{"compound": "cyclo[C(CHC)CHCCHCHCH]_ad + O_ad → cyclo[C(CHC)CCCHCHCH]_ad + OH_ad on the (10-11) surface of Ru", "method": "rev-vdW-DF2", "remark": "the barrier may be too low, as DFT didn't follow the whole path", "transition-state C–H bond length for the bond being broken [angstrom]": 1.57, "TS H···O distance (bond formation) [angstrom]": 1.10, "ν‡ (magnitude of the imaginary frequency, fixed slab) [1/cm]": 591, "net adsorbate charge at the transition state from Bader analysis [e]": -1.90, "ZPE(TS) − ZPE(reactant state) [eV]": -0.13}
{"compound": "CH3CH2CHC* → CH3CHCHC* + H* on Mo(110)", "method": "rev-vdW-DF2", "transition-state C–H bond length for the bond being broken [angstrom]": 1.54, "ν‡ (magnitude of the imaginary frequency, fixed slab) [1/cm]": 893, "net adsorbate charge at the transition state from Bader analysis [e]": -1.21, "ZPE(TS) − ZPE(reactant state) [eV]": -0.13}
{"compound": "CH3CO* → CH2CO* + H* on Ir(111)", "method": "rev-vdW-DF2", "transition-state C–H bond length for the bond being broken [angstrom]": 1.48, "ν‡ (magnitude of the imaginary frequency, fixed slab) [1/cm]": 671, "net adsorbate charge at the transition state from Bader analysis [e]": -0.35, "ZPE(TS) − ZPE(reactant state) [eV]": -0.14}
{"compound": "*CH3C(O)NCH2 + *O → *CH3C(O)NCH + *OH on Rh(111)", "method": "rev-vdW-DF2", "transition-state C–H bond length for the bond being broken [angstrom]": 1.41, "TS H···O distance (bond formation) [angstrom]": 1.24, "ν‡ (magnitude of the imaginary frequency, fixed slab) [1/cm]": 1591, "net adsorbate charge at the transition state from Bader analysis [e]": -0.99, "ZPE(TS) − ZPE(reactant state) [eV]": -0.17}
{"compound": "CH3CH2CH2CH3(a) → CH3CH2CH2CH2(a) + H(a) on RhAl(110)-Al/Rh", "method": "rev-vdW-DF2", "transition-state C–H bond length for the bond being broken [angstrom]": 1.67, "ν‡ (magnitude of the imaginary frequency, fixed slab) [1/cm]": 877, "net adsorbate charge at the transition state from Bader analysis [e]": -0.15, "ZPE(TS) − ZPE(reactant state) [eV]": -0.12}
{"compound": "surface reaction CH(ads) + O(ads) → OH(ads) + C(ads) on W(110)", "method": "rev-vdW-DF2", "transition-state C–H bond length for the bond being broken [angstrom]": 1.59, "TS H···O distance (bond formation) [angstrom]": 1.24, "ν‡ (magnitude of the imaginary frequency, fixed slab) [1/cm]": 1519, "net adsorbate charge at the transition state from Bader analysis [e]": -1.96, "ZPE(TS) − ZPE(reactant state) [eV]": -0.13}
{"compound": "CH3C(a) → CH2C(a) + H(a) on CoAl(110)-Al/Co", "method": "rev-vdW-DF2", "transition-state C–H bond length for the bond being broken [angstrom]": 1.52, "ν‡ (magnitude of the imaginary frequency, fixed slab) [1/cm]": 865, "net adsorbate charge at the transition state from Bader analysis [e]": -0.92, "ZPE(TS) − ZPE(reactant state) [eV]": -0.13}
{"compound": "reaction CoCp(CO)2* → Co(cyclo[CCHCHCHCH])(CO)2* + H* on Co/Si-terminated CoSi(100)", "method": "rev-vdW-DF2", "transition-state C–H bond length for the bond being broken [angstrom]": 1.51, "ν‡ (magnitude of the imaginary frequency, fixed slab) [1/cm]": 603, "net adsorbate charge at the transition state from Bader analysis [e]": -0.50, "ZPE(TS) − ZPE(reactant state) [eV]": -0.16}